Calculated properties

When LiLuTe2(11-20) in P-3m1 (6.3 Å thick layer) is calculated with LDA (remark: doubtful: it includes the strain energy of another functional's geometry), the surface energy is 0.80 J/m².
When the point defect Ge_As in CuCo2As2O8 in P-1 (1/8 substitution) is calculated with r²SCAN, the substitutional energy is -0.42 eV.
When a neutral Si vacancy (next to 1 Ge and 3 Si) in GeSi3 in Pmmn (32-atom cell, Si-rich) is calculated with r²SCAN+rVV10, the ΔEf is 3.94 eV.
We ran PBEsol on the point defect Ba_Cu^× in Ba3Cu3Si2 in R-3m (32 atoms per supercell, pure elements as reference) and found that its ΔEf is 1.94 eV.
When a (10-10) surface slab of PbSnS2 (slab thickness ca. 8 Å, Miller indices {211} in the underlying cubic lattice, Zn substitution at the outermost Pb positions) is calculated with PBEsol, the VBM depth below vacuum is 4.80 eV.
We ran AM05 on Ca2RuAgO6 in R3 and found that its highest spin moment of any atom is 0.842 Bohr magnetons.
When the point defect P_C (next to 4 Hf and 2 Zr) in HfZr2C3 in I4/mmm (1/15 substitution) is calculated with PBEsol, the substitutional energy is 0.02 eV.
When ordered Cs0.5K0.5CdP in P-3m1 is calculated with PBEsol, the Debye temperature derived from elastic moduli is 234.6 K.
We ran LDA on CoPt2Ni3 in P-3m1 and found that its near-Fermi-level density of states (DOS, window half-width ≈ 0.2 eV) is 1.440 states/eV per atom, its spin polarisation near the Fermi level is -72.74 % and its highest spin moment of any atom is 1.830 Bohr magnetons.
We ran PBEsol on Al5GaAsP5 in R3 and found that its photon energy at which the absorption coefficient reaches 10 μm⁻¹ is 2.954 eV, its reflectivity at 589 nm is 31.19 %, its RI at 589 nm is 3.530, its k (589 nm) is 0.007, its RI at 193 nm is 1.215 and its k (193 nm) is 2.716.
When a neutral Ta vacancy in TaW4N5 in P-6m2 (40-atom cell, from the pure elements) is calculated with PET-OMAD-S (machine-learned potential), the ΔEf is 0.19 eV.
We ran LDA on BaYb2NiO5 in Immm and found that its near-Fermi-level density of states (DOS, window half-width ≈ 0.2 eV) is 2.210 states/eV per atom, its spin polarisation near the Fermi level is -85.92 % and its highest spin moment of any atom is 0.832 Bohr magnetons.
We ran PBEsol on Zn substituting for Al (5-fold site) in YAg2Al2 in Cmme (1 in 12) and found that its near-Fermi-level density of states (DOS, window half-width ≈ 0.4 eV) is 0.518 states/eV per atom.
When BaGa in P63/mmc is calculated with PET-MAD-S 1.6 (machine-learned potential), the formation energy is -0.41 eV/atom.
When the point defect Ge_i^× in ordered La4Ge2.5Sn0.5 in I-4 (28-atom supercell) is calculated with PBEsol, the near-Fermi-level density of states (DOS, window half-width ≈ 0.4 eV) is 0.654 states/eV per atom.
When ordered Ti4Al2.5Ga0.5 in Immm is calculated with SevenNet-0 (machine-learned potential), the transverse elastic wave velocity in the polycrystal is 2.962 km s⁻¹ and the Debye temperature derived from elastic moduli is 388.7 K.
We ran HSE06 on a neutral Y interstitial in Y3RhSi3 in P-1 (28-atom cell, from the pure elements) (remark: doubtful: it includes the strain energy of another functional's geometry) and found that its ΔEf is 4.29 eV.
When ordered Cd0.2Hg0.8S0.5Se0.5 in Cm is calculated with r²SCAN, the unit-cell parameter a is 30.40 Å, the unit cell dimension b is 4.285 Å, the cell parameter along the c axis is 8.568 Å and the conventional unit cell angle β is 98.09 deg.
We ran HSE06 on CoNi5(1 0 0) in Cmmm (10.4 Å thick layer) and found that its calculated energy gap is 0.00 eV.
We ran rev-vdW-DF2 on the (110) surface of HfCu4Zn4 in I4/mmm (11.9 Å film) (remark: doubtful: it includes the strain energy of another functional's geometry) and found that its surface energy is 1.27 J/m².
We ran HSE06 on Y3AlO in Pm-3m and found that its near-Fermi-level density of states (DOS, window half-width ≈ 0.4 eV) is 0.510 states/eV per atom.
We ran PBEsol on a neutral Au-on-Sc antisite in MgScAu2Si2 in P-6m2 (24-atom cell) and found that its near-Fermi-level density of states (DOS, window half-width ≈ 0.4 eV) is 0.299 states/eV per atom.
When HfNi2B2(1 0 0) in I4/mmm (10.2 Å thick layer) is calculated with PET-OMat-S (machine-learned potential), the surface energy is 2.75 J/m².
When Y4Ni6TlInGe8 in I-42m is calculated with HSE06, the formation energy is -0.60 eV/atom.
We ran LDA on a sheet of Mo2S3Te in P2/m (2 layers) and found that its VBM depth below vacuum is 4.67 eV.
We ran r²SCAN on a neutral N interstitial in NaBa4B3N6 in Im-3m (28-atom cell) and found that its largest atomic shift in the host crystal is 0.415 Å.
We ran WC on CdHg11S12 in Pm and found that its calculated energy gap is 0.00 eV.
We ran HSE06+D3(BJ) on Cu substituting for Ta (site 2 of 2) in 4Hb-TaSe2 in P63/mmc (1 in 12) and found that its near-Fermi-level density of states (DOS, window half-width ≈ 0.4 eV) is 0.411 states/eV per atom.
When LaAg3Sb2(10-10) in P-3m1 (4.0 Å thick layer) is calculated with HISS (remark: doubtful: it includes the strain energy of another functional's geometry), the surface energy is 0.89 J/m².
We ran r²SCAN+rVV10 on the point defect Mn_Te^× in MnNiSTe in R3m (28-atom supercell) (remark: doubtful) and found that its near-Fermi-level density of states (DOS, window half-width ≈ 0.4 eV) is 0.433 states/eV per atom, its spin polarisation near the Fermi level is 47.24 %, its total magnetization of the cell is 30.03 Bohr magnetons and its highest spin moment of any atom is 4.405 Bohr magnetons.
When ScAl2B3N6 in Cm is calculated with optB86b-vdW, the calculated maximum bandgap in the neighbourhood of the Fermi energy is 3.043 eV and the calculated highest occupied to lowest unoccupied eigenvalue gap is 3.043 eV.
When the point defect Sb_Zr in rock-salt ZrC in Fm-3m (1/16 substitution) is calculated with optB88-vdW, the near-Fermi-level density of states (DOS, window half-width ≈ 0.4 eV) is 0.204 states/eV per atom.